DFT results

SiO2(101) (α-cristobalite, 4.9 single silanols/nm²), reaction O-H* + O-AlMe(OiPr)* → (O)2Al(OiPr)* + CH4 (later ligand exchange; following O-H* + AlMe2(OiPr) → O-AlMe(OiPr)* + CH4; the grafted Al is bonded to one O and one OH of the surface), lateral cell size 1.63 nm²
functional: rev-vdW-DF2//r²SCAN+rVV10
remark: r2SCAN+rVV10 missed its lab check on barriers
reaction barrier: 0.82 eV
reverse barrier from the adsorbed products: 1.48 eV